DFT results

formula	space group	case	method	remark	result
orthorhombic PbO2 (lead(IV) oxide)	Pnma, no. 62	p-type carriers	r2SCAN + spin-orbit coupling	The undoped crystal's own electrons and holes change the coefficient by 10 μV/K or more up to 10²¹ per cm³ at 300 K, up to 10²¹ at 600 K and up to 10²¹ at 900 K, and the second set's often at heavier doping and lower temperature too. Those values, of which some even have their sign reversed, hang on the overlap, and on giving electrons and holes the same relaxation time. r2SCAN can close a real gap. HSE06 gives these bands a gap of 0.50 eV	Seebeck coefficient (1e+18 cm⁻³ doping, 600 K) -52 μV K⁻¹; Seebeck coefficient (1e+19 cm⁻³ doping, 600 K) -49 μV K⁻¹; Seebeck coefficient (1e+20 cm⁻³ doping, 600 K) -19 μV K⁻¹; Seebeck coefficient (1e+21 cm⁻³ doping, 600 K) 155 μV K⁻¹
TbZnSn	P63/mmc	-	DFT-r2SCAN	-	unscreened plasma energy ħω_pl 2.3 eV; RMS Fermi speed 0.56 ×10⁶ m/s; Fermi-level density of states g(E_F) summed over spin 0.15 per eV per atom; electron-phonon coupling strength 0.13; electron-phonon coupling parameter for transport 0.14; phonon energy at which the cumulative transport electron-phonon coupling reaches half its total 13 meV
monoclinic Cu2CdSiSeS3	Cm, no. 8	at 600 K	DFT-r2SCAN	-	lattice thermal conductivity κ_L in the a direction 2.0 W/m-K; lattice thermal conductivity along the b axis 2.0 W/m-K; κ_lat (c axis) 1.7 W/m-K
monoclinic strontium platinum sulfide SrPt2S4	P21/m, no. 11	-	DFT-r2SCAN	-	static dielectric constant ε_0 25
Ga3AsTe2Se	Cm	-	r2SCAN+rVV10 and r2SCAN	-	frequency ω of the strongest infrared-active mode 272 1/cm; intensity of the strongest infrared line 268 km/mol; summed IR intensity ΣI_IR 1246 km/mol; largest ω_LO among the polar modes 290 1/cm
rhombohedral ScIn(BO3)2	R-3, no. 148	electron carriers	HSE06 + spin-orbit coupling	-	maximum S²σ/τ at 300 K 4.9 ×10¹⁰ W/(m K² s); maximum S²σ/τ at 600 K 17 ×10¹⁰ W/(m K² s); maximum S²σ/τ at 900 K 29 ×10¹⁰ W/(m K² s)
AgMgIrF6	P-31c	-	DFT-r2SCAN	-	rms displacement of Ag along c at 298 K 0.107 Å; √⟨u_⊥c²⟩ of Ag at 298 K 0.130 Å; rms displacement of Mg along c at 298 K 0.137 Å; √⟨u_⊥c²⟩ of Mg at 298 K 0.101 Å; rms displacement of Ir along c at 298 K 0.115 Å; √⟨u_⊥c²⟩ of Ir at 298 K 0.092 Å
tetragonal CuIn5Se4S4	P-42m, no. 111	-	r2SCAN + spin-orbit coupling	The undoped crystal's own electrons and holes change the coefficient by 10 μV/K or more up to 10¹⁹ per cm³ at 600 K and up to 10²⁰ at 900 K, and the second set's often at heavier doping and lower temperature too. Those values, of which some even have their sign reversed, hang on the gap, and on giving electrons and holes the same relaxation time. r2SCAN usually makes a gap too narrow. HSE06 gives these bands a gap of 1.34 eV; The holes are so heavy that they may hop rather than move in bands, which the calculation assumes	relaxation-time-normalized electrical conductivity of the undoped crystal at 600 K 0.035 ×10¹⁸ per Ω m s; relaxation-time-normalized electrical conductivity of the undoped crystal at 900 K 0.41 ×10¹⁸ per Ω m s
monoclinic barium nickel nitride BaNiN3	C2/m, no. 12	-	DFT-r2SCAN	without LO-TO splitting	ω_max(Γ) 2002 1/cm
B1 scandium monoantimonide	-	-	DFT-r2SCAN	-	unscreened plasma energy ħω_pl 2.6 eV; RMS Fermi speed 0.69 ×10⁶ m/s; logarithmic moment ω_ln of the Eliashberg function 18 meV; coupling-weighted RMS phonon energy 22 meV; product λ⟨ω²⟩ of electron-phonon coupling strength and mean-square phonon energy 46 meV²; phonon energy at which the cumulative electron-phonon coupling λ(ω) reaches half its total 25 meV
monoclinic bismuth zinc sulfide Bi2ZnS4	C2/m, no. 12	-	DFT-HSE06	-	electronic dielectric constant 9.38; index of refraction 3.06; Δn 0.495; optical reflectivity at photon energies below E_g 0.258; electronic polarizability 29.3 Å³ per formula unit
TmPdIn	P-62m	-	DFT-r2SCAN	-	unscreened plasma energy ħω_pl 4.0 eV; RMS Fermi speed 0.41 ×10⁶ m/s; Fermi-level density of states g(E_F) summed over spin 0.74 per eV per atom; electron-phonon coupling strength 0.62; electron-phonon coupling parameter for transport 0.64; phonon energy at which the cumulative transport electron-phonon coupling reaches half its total 9.9 meV
hexagonal Li8SiO6 (octalithium silicate)	P63cm, no. 185	at 600 K	DFT-r2SCAN	-	third-order force as a percentage of the second-order force for classical thermal displacements 27; percentage of the inverse lifetime of heat-carrying phonons due to four-phonon collisions 8; off-diagonal contribution to lattice thermal conductivity in percent 27
BiAsO4	P21/c	electrons	r2SCAN + spin-orbit coupling	-	Seebeck coefficient (1e+18 cm⁻³ doping, 600 K) -669 μV K⁻¹; Seebeck coefficient (1e+19 cm⁻³ doping, 600 K) -471 μV K⁻¹; Seebeck coefficient (1e+20 cm⁻³ doping, 600 K) -277 μV K⁻¹; Seebeck coefficient (1e+21 cm⁻³ doping, 600 K) -104 μV K⁻¹
monoclinic manganese vanadium oxide Mn2VO9	P21, no. 4	-	r2SCAN+U+rVV10 and HSE06	signs depend on the cell's orientation	e14 -0.07 C/m2; e16 0.35 C/m2; e21 0.11 C/m2; e22 0.29 C/m2; e23 0.16 C/m2; e25 -0.02 C/m2
orthorhombic Ca2BiO2(AsO4)	Cmc21, no. 36	-	DFT-r2SCAN	-	elastic tensor component C44 35.8 GPa; elastic tensor component C55 36.1 GPa; elastic tensor component C66 14.5 GPa